Simulation summary

[LDA] CoRh (P4/nmm): average Fermi velocity = 3.168 10⁵ m/s, spin polarization P close to the Fermi level = -4.28 %, isotropic shear modulus μ (Hill approximation) = 152.9 GPa, Young's modulus (Voigt–Reuss–Hill average) = 387.7 GPa, elastic constant C11 = 510.4 GPa, elastic constant C12 = 133.8 GPa
[HSEsol] TaRh (P4/nmm) (remark: doubtful): average Fermi velocity = 4.937 10⁵ m/s
[PBEsol] BaPdAs (P-6m2): average Fermi velocity = 4.325 10⁵ m/s, isotropic shear modulus μ (Hill approximation) = 26.18 GPa, Young's modulus (Voigt–Reuss–Hill average) = 69.59 GPa, elastic constant C11 = 122.4 GPa, elastic constant C12 = 76.94 GPa, elastic constant C13 = 36.23 GPa
[PBEsol+SOC] YPo (P6_3/mmc, no. 194) (remark: doubtful): average Fermi velocity = 3.831 10⁵ m/s
[PBEsol] CaIn2Sb (P4/mmm) (remark: doubtful): average Fermi velocity = 7.585 10⁵ m/s
[PBEsol] α-magnesium, biaxial ε_∥ = +1%, (0001) plane: average Fermi velocity = 10.28 10⁵ m/s
[PBEsol] InBi (indium bismuthide) (P-6m2, no. 187), +1% uniaxial deformation along [0001]: average Fermi velocity = 9.699 10⁵ m/s, strain energy E_s = 0.481 meV atom⁻¹, σ_uniaxial (tensile > 0) = 0.663 GPa
[MGGAC] InCuAu2 (P4/mmm, no. 123), keeping the Ni2CuIn lattice (remark: doubtful): average Fermi velocity = 13.43 10⁵ m/s
[LDA] AsSe (P63/mmc), at 4.5 GPa: average Fermi velocity = 6.123 10⁵ m/s, ΔH relative to Cmc21 = 282.1 meV atom⁻¹
[LAK] MgAg2Sn (P4/mmm) (remark: doubtful): average Fermi velocity = 10.51 10⁵ m/s
[optB88-vdW] Ga2ZnTa (P4/mmm, no. 123) (remark: doubtful): average Fermi velocity = 6.057 10⁵ m/s
[r2SCAN] GaFe2Ti (Fm-3m, no. 225), biaxial ε_∥ = +1.5%, (001) plane (remark: doubtful): average Fermi velocity = 2.349 10⁵ m/s, spin polarization P close to the Fermi level = -49.06 %, highest spin moment of any atom = 2.530 μB, strain energy E_s = -6.785 meV atom⁻¹, average of the two in-plane principal stresses (tension taken as positive) = 2.059 GPa
[OFR2] AgIn2Sb (Amm2, no. 38), keeping the In2AuSb lattice: average Fermi velocity = 8.450 10⁵ m/s
[LDA] Tl2Se (thallium(I) selenide) (P-3m1, no. 164), keeping the In2Se lattice (remark: doubtful): average Fermi velocity = 7.458 10⁵ m/s
[SOGGA] TiSe2 (titanium diselenide) (R-3m, no. 166), biaxial ε_∥ = +2.4%, (0001) plane: average Fermi velocity = 3.344 10⁵ m/s
[PBEsol] AuEu (Cmcm, no. 63): average Fermi velocity = 1.417 10⁵ m/s, spin polarization P close to the Fermi level = 75.54 %, highest spin moment of any atom = 6.578 μB
[WC] AuPTe (Cm), +2.4% uniaxial strain along [010] (remark: doubtful): average Fermi velocity = 6.587 10⁵ m/s
[PBEsol] FeSc2Mg (P4/mmm, no. 123), (001)-plane biaxial strain: +2%, cell clamped out of plane (remark: doubtful): average Fermi velocity = 3.140 10⁵ m/s
[HSE06] L12 CuAu3: average Fermi velocity = 9.668 10⁵ m/s, isotropic shear modulus μ (Hill approximation) = 32.92 GPa, Young's modulus (Voigt–Reuss–Hill average) = 91.67 GPa, elastic constant C11 = 168.5 GPa, elastic constant C12 = 128.4 GPa, elastic constant C44 = 45.86 GPa
[r2SCAN] CeN (cerium nitride) (Fm-3m, no. 225): average Fermi velocity = 2.323 10⁵ m/s
[HSE12s] L10 RhTi: average Fermi velocity = 5.470 10⁵ m/s
[PBEsol] Np (neptunium) (P4/nmm, no. 129) (remark: doubtful): average Fermi velocity = 2.165 10⁵ m/s
[PBEsol] AuCuIn2 (P-6m2) (remark: doubtful): average Fermi velocity = 9.341 10⁵ m/s
[AM05] Al3Ga (Pm-3m): average Fermi velocity = 12.82 10⁵ m/s
[r2SCAN] α-tantalum hemicarbide, biaxial ε_∥ = -1.5%, (11-20) plane (remark: doubtful): average Fermi velocity = 4.670 10⁵ m/s
[r2SCAN] GaHf2C (R3m, no. 160), pressure: 4 GPa: average Fermi velocity = 6.370 10⁵ m/s
[MGGAC] Sb (antimony) (R-3m, no. 166) (remark: doubtful): average Fermi velocity = 5.494 10⁵ m/s
[PBEsol+SOC] MoZrN2 (P-6m2) (remark: doubtful): average Fermi velocity = 2.561 10⁵ m/s
[PBEsol] B11 AgTi (P4/nmm, no. 129), -0.8% uniaxial deformation along [110] (remark: doubtful): average Fermi velocity = 3.570 10⁵ m/s
[LDA] In2NiAu (P3m1, no. 156) (remark: doubtful): average Fermi velocity = 5.410 10⁵ m/s
[r2SCAN] HgTe (mercury telluride) (P6_3/mmc, no. 194), pressure: 4 GPa: average Fermi velocity = 2.792 10⁵ m/s
[PBEsol] Cu3Au-type Cu3Pt, biaxial ε_∥ = -2%, (110) plane (remark: doubtful): average Fermi velocity = 5.232 10⁵ m/s